We ran r²SCAN on NiPt2Hg2 [I4/mmm] and found that its E_form is 0.0 eV atom⁻¹.
When MoCrMgO₄ [C2] is calculated with r²SCAN, the E_form is -2.4 eV atom⁻¹.
When HfMoC2 [R3m] is calculated with r²SCAN, the E_form is -0.5 eV atom⁻¹.
When AlZn₂AgTe₄ [I4̄2m] is calculated with r²SCAN, the E_form is -0.5 eV atom⁻¹.
When Al₆Ru₂Ni₃ [Immm] is calculated with LDA, the E_form is -0.7 eV atom⁻¹.
When Os₂Rb₂O₉ [C2/m] is calculated with r²SCAN, the E_form is -1.3 eV atom⁻¹.
We ran r2SCAN+rVV10 on ReNbO₆ [P4̄2₁m] (ISPIN = 1) and found that its E_form is -2.2 eV atom⁻¹.
When Bi₇Se₁₁ [P3m1] is calculated with r2SCAN+rVV10, the E_form is -0.4 eV atom⁻¹.
When Fe₁₁YSi [Pmma] is calculated with r²SCAN, the E_form is -0.1 eV atom⁻¹.
When ordered Mg₀.₈Cd₀.₂S [I4/m] is calculated with r²SCAN, the E_form is -1.5 eV atom⁻¹.
When VBa₂As₃ [Pnma] is calculated with r²SCAN, the E_form is -1.0 eV atom⁻¹.
When Ga₂Sr₃O₆ [I4/mmm] is calculated with r²SCAN, the E_form is -2.6 eV atom⁻¹.
When Sn₂Ru₃ZrSr [P4/nmm] is calculated with r2SCAN+rVV10, the E_form is -0.5 eV atom⁻¹.
When Al₂FeLi₃O₆ [C2/m] is calculated with r2SCAN+U, the E_form is -2.7 eV atom⁻¹.
We ran r²SCAN on Fe₃As [Pm3̄n] and found that its E_form is 0.0 eV atom⁻¹.
We ran r²SCAN on MnCu₂SrN₂ [P4/nmm] and found that its E_form is -0.4 eV atom⁻¹.
When PdPt3Sc4O14 [R-3m] is calculated with r²SCAN, the E_form is -2.1 eV atom⁻¹.
When Tc₅Si₃ [I4/mcm] is calculated with r²SCAN, the E_form is -0.4 eV atom⁻¹.
When Zr₁₂As₁₃ [P3̄m1] is calculated with r²SCAN, the E_form is -1.2 eV atom⁻¹.
We ran HSE06 on RhCrO₃ [R3c] and found that its E_form is -1.6 eV atom⁻¹.
We ran r²SCAN on Ni₃Ba₃Li₄K₈As₆S₆ [Pmma] and found that its E_form is -1.1 eV atom⁻¹.
We ran r²SCAN on Ga₂Os₃As₅ [I4̄3m] and found that its E_form is -0.2 eV atom⁻¹.
We ran r²SCAN on AlLa₃Te₆ [Cmc2₁] and found that its E_form is -1.5 eV atom⁻¹.
We ran r²SCAN on RuAsSe [P2₁/c] and found that its E_form is -0.5 eV atom⁻¹.